PET-MAD-S 1.6 (machine-learned potential) gives Sn8GePb7 (P-4) ((110) in-plane biaxial strain of -2.4%) an elastic strain energy of 9.249 meV atom⁻¹ and an average in-plane stress (σxx + σyy)/2 (tensile > 0) of -1.655 GPa.

PET-OMat-S (machine-learned potential) predicts that ordered InAs0.375Sb0.625 (C222) (-2.4% axial strain in the [100] direction) has an elastic strain energy of 7.191 meV atom⁻¹ and a uniaxial stress (tension positive) of -3.566 GPa.

PET-MAD-S 1.6 (machine-learned potential) gives SC16 GaAs (Pa-3) (-3% uniaxial strain along [111]) an elastic strain energy of 7.048 meV atom⁻¹ and a uniaxial stress (tension positive) of -3.601 GPa.

PET-OMAD-S (machine-learned potential) gives Zr4Pt4SnGeSi2 (Pm) (-2.4% uniaxial strain along [001]) an elastic strain energy of 5.871 meV atom⁻¹ and a uniaxial stress (tension positive) of -4.054 GPa.